First-principles data

Crystal	Space group	System	Functional	Remark	Result
RuCo	Pm-3m	-	PET-OMat-S (machine-learned potential)	without LO-TO splitting	ω$_{max}$(Γ) 187 cm⁻¹
orthorhombic RbKNiF$_5$	Cmcm, no. 63	-	PBE+U	-	atomic volume 17.5 Å³ per atom
double perovskite barium yttrium niobate	-	biaxial ε$_∥$ = -2%, (111) plane	PBEsol	-	m$_e$* 0.62 m0
tetragonal Pb$_2$HfTiO$_6$	P4/mmm, no. 123	-	r²SCAN	-	hole effective mass (harmonic mean over directions) 0.467 m0
rhombohedral Sc$_2$O$_3$ (scandium(III) oxide)	R3m, no. 160	uniaxial [11$\bar{2}$0] strain of +1.2%	PBEsol	doubtful	m$_e$* 0.88 m0
hexagonal FeCrGe	P6$_3$/mmc, no. 194	-	PET-OMat-S (machine-learned potential)	-	enthalpy of formation 0.07 eV/atom
orthorhombic Mo$_3$Fe$_3$Sn$_2$	Amm2, no. 38	uniaxial [001] strain of -2.4%	PBE	-	magnetic moment per atom 0.90 μB per atom
orthorhombic Ru$_{11}$Ir	Pmm2, no. 25	-	SevenNet-l3i5 (machine-learned potential)	-	frequency of the lowest Γ-point optical mode (negative values denote imaginary frequencies) 60.25 cm⁻¹